Calculated properties

dimanganese phosphide [P4/nmm, no. 129] was studied in DFT-r2SCAN (remark: not the ground state; doubtful), where its compression modulus equals 147 GPa.
Mg4IrNiIn2 [P-6m2, no. 187] was studied in MACE-MPA-0 (machine-learned potential), where its compression modulus equals 68 GPa.
Within DFT-PBEsol, Nb5Ru [P4/mmm] is found to have a compression modulus of 208 GPa.
Within DFT-HSE06, 211 MAX phase Hf2AlC is found to have a compression modulus of 144 GPa.
Within MACE-MPA-0 (machine-learned potential), In4Al2NAs5 [Pm, no. 6] is found to have a compression modulus of 65 GPa.
Ti2NbAl5 [Pmmm, no. 47] was studied in DFT-HSE06, where its compression modulus equals 127 GPa.
Within B3LYP+SOC, Mg2Hg2TeSe3 [Fmm2] is found to have a compression modulus of 41 GPa.
Within PET-OMat-S (machine-learned potential), Ca4Zn4Si3Ge [Imm2, no. 44] is found to have a compression modulus of 45 GPa.
PbSi3O8 [P2/m, no. 10] was studied in DFT-r2SCAN, where its compression modulus equals 251 GPa.
Within DFT-HSE06, HfRh4Zn2Ga [P4/mmm, no. 123] is found to have a compression modulus of 200 GPa.
Within DFT-PBEsol, ScAlSi [I4_1md, no. 109] is found to have a compression modulus of 94 GPa.
Pt3Pd3GeSi2 [P-62m, no. 189] was studied in PET-OMAD-S (machine-learned potential), where its compression modulus equals 197 GPa.